clean, distorted cubic TaN(100) surface, surface Ta atom (bonded to 5 N, and to O of the adsorbate; 0.6 Å below the adsorbate-free surface's top heavy atom) beside intact adsorbed AlMe2(OiPr), coverage = 0.65/nm2 by RPBE ΔSCF on r2SCAN+rVV10 geometries (remark: its lab check passed, but had no case like this; the thin slab distorts; the surface is metastable, as it has a lower form; the slab is probably too thin, so it may be 0.4 eV off) => E_B(Ta 4f7/2) − E_B(substrate Ta 4f7/2) -0.06 eV